First-principles data

Compound, Symmetry, System, Method, Remark, Result
WVS2Te2, P3m1, -, WC, -, density of electronic states g(E) within roughly 0.4 eV on either side of the Fermi level 0.345 states/eV per atom; spin polarization P close to the Fermi level -30.93 %; largest local magnetic moment (spin contribution) 0.717 Bohr magnetons
Sr2CoH6, Fm-3m, "bismuth-for-strontium substitution, 1-in-8 replacement", DFT-PBE, -, density of electronic states g(E) within roughly 0.4 eV on either side of the Fermi level 0.203 states/eV per atom
TiNb2CN2, P-3m1, "lead-for-titanium substitution, 1-in-4 replacement", MS2, -, density of electronic states g(E) within roughly 0.4 eV on either side of the Fermi level 0.393 states/eV per atom
potarite (PdHg), P4/mmm, "neutral Pd-on-Hg antisite, 32-atom cell", DFT (LDA), -, density of electronic states g(E) within roughly 0.4 eV on either side of the Fermi level 0.303 states/eV per atom
GeSi4C4Sn, R3m, -, GFN1-xTB (tight binding), -, density of electronic states g(E) within roughly 0.4 eV on either side of the Fermi level 0.088 states/eV per atom; arithmetic mean of the Voigt and Reuss shear moduli 75.52 GPa; Young's modulus (Voigt–Reuss–Hill average) 193.9 GPa; C11 253.3 GPa; C12 68.70 GPa; C13 99.92 GPa
cubic dititanium carbide, -, "neutral interstitial hydrogen, calculated in a cell of 24 atoms", DFT-PBE, -, density of electronic states g(E) within roughly 0.4 eV on either side of the Fermi level 0.502 states/eV per atom
Sn2Si3C4Ge, Cm, "nitrogen-for-carbon substitution (site 3 of 4), 1-in-12 replacement", DFT-PBEsol, -, density of electronic states g(E) within roughly 0.4 eV on either side of the Fermi level 0.159 states/eV per atom
MoCoSi, F-43m, -, DFT-PBEsol, doubtful, density of electronic states g(E) within roughly 0.4 eV on either side of the Fermi level 1.046 states/eV per atom; spin polarization P close to the Fermi level 26.15 %
CoNiSi4, P4/mmm, "neutral nickel-on-cobalt antisite, calculated in a cell of 24 atoms", DFT-PBE, -, density of electronic states g(E) within roughly 0.4 eV on either side of the Fermi level 0.172 states/eV per atom
WReO6, Pmma, "arsenic-for-oxygen substitution (site 1 of 5), 8.33% As-doped", revPBE, -, density of electronic states g(E) within roughly 0.4 eV on either side of the Fermi level 0.204 states/eV per atom
Pt5CdAs, P4/mmm, "neutral cadmium-on-arsenic antisite, calculated in a cell of 28 atoms", RPBE, doubtful, density of electronic states g(E) within roughly 0.4 eV on either side of the Fermi level 0.598 states/eV per atom
In3NAs2, P3m1, "neutral In vacancy (next to 4 As), 24-atom cell", DFT-PBE, -, density of electronic states g(E) within roughly 0.4 eV on either side of the Fermi level 0.288 states/eV per atom
Ag12Sn3Sb, Pmm2, -, r2SCAN+rVV10, -, density of electronic states g(E) within roughly 0.4 eV on either side of the Fermi level 0.244 states/eV per atom
Hf3Zr2N5, Immm, "neutral zirconium-on-hafnium antisite (site 2 of 2), calculated in a cell of 30 atoms", DFT-r2SCAN, -, density of electronic states g(E) within roughly 0.4 eV on either side of the Fermi level 0.294 states/eV per atom
Mo6PtAl, Pm-3, "neutral Al vacancy, 32-atom cell", DFT-PBE, -, density of electronic states g(E) within roughly 0.4 eV on either side of the Fermi level 0.797 states/eV per atom
RuFeNiAl, F-43m, -, DFT-PBE, -, density of electronic states g(E) within roughly 0.4 eV on either side of the Fermi level 0.709 states/eV per atom; largest local magnetic moment (spin contribution) 2.972 Bohr magnetons
Li4Mg8Ga3Ag, Pm-3m, -, PBE+D3(BJ), -, density of electronic states g(E) within roughly 0.4 eV on either side of the Fermi level 0.239 states/eV per atom
GaAlNAs, R3m, "Te substituting for As, 1 in 7", DFT-PBE, -, density of electronic states g(E) within roughly 0.4 eV on either side of the Fermi level 0.131 states/eV per atom
CaZn2Sb2, P-3m1, "aluminum-for-zinc substitution, 1-in-12 replacement", DFT-PBE, doubtful, density of electronic states g(E) within roughly 0.4 eV on either side of the Fermi level 0.137 states/eV per atom
MoAl5, P-1, "neutral molybdenum vacancy, calculated in a cell of 36 atoms", DFT-PBE, -, density of electronic states g(E) within roughly 0.4 eV on either side of the Fermi level 0.309 states/eV per atom
BaCdAlSi2, P3m1, -, AM05, -, density of electronic states g(E) within roughly 0.4 eV on either side of the Fermi level 0.436 states/eV per atom
Si4C3Ge, Pmm2, -, DFT (LDA), -, density of electronic states g(E) within roughly 0.4 eV on either side of the Fermi level 0.103 states/eV per atom
Ge7C, P3m1, -, DFT-PBEsol, -, density of electronic states g(E) within roughly 0.4 eV on either side of the Fermi level 0.137 states/eV per atom
TiNbCuAl5, P4/mmm, "tantalum-for-niobium substitution, 1-in-4 replacement", DFT-r2SCAN, -, density of electronic states g(E) within roughly 0.4 eV on either side of the Fermi level 0.638 states/eV per atom
η2-AlCu, C2/m, "neutral Al vacancy (next to 3 Al and 8 Cu), 30-atom cell", DFT-PBEsol, -, density of electronic states g(E) within roughly 0.4 eV on either side of the Fermi level 0.242 states/eV per atom
HfZrCu2Si4, P4mm, "neutral Si-on-Cu antisite, 32-atom cell", DFT-PBE, -, density of electronic states g(E) within roughly 0.4 eV on either side of the Fermi level 0.234 states/eV per atom
Si2CGe, R3m, "Al substituting for Si (3-fold site), 1 in 14", revPBE, -, density of electronic states g(E) within roughly 0.4 eV on either side of the Fermi level 0.181 states/eV per atom
Ge2SbGaTe5, P3m1, -, DFT (LDA), -, density of electronic states g(E) within roughly 0.4 eV on either side of the Fermi level 0.351 states/eV per atom
Fe5PtNi4, P4/mmm, "manganese-for-iron substitution (site 2 of 3), 20% Mn-doped", BLYP, -, density of electronic states g(E) within roughly 0.4 eV on either side of the Fermi level 0.854 states/eV per atom; spin polarization P close to the Fermi level -33.96 %; net spin magnetization integrated over the cell 16.71 Bohr magnetons; largest local magnetic moment (spin contribution) 3.115 Bohr magnetons
TiMo3N4, P-6m2, -, PW91, -, density of electronic states g(E) within roughly 0.4 eV on either side of the Fermi level 0.447 states/eV per atom
Hf4Zr3ScSi4Ge4, Cm, -, DFT (LDA), -, density of electronic states g(E) within roughly 0.4 eV on either side of the Fermi level 0.333 states/eV per atom
HfZrTiN3, Imm2, -, DFT-PBE, -, density of electronic states g(E) within roughly 0.4 eV on either side of the Fermi level 0.380 states/eV per atom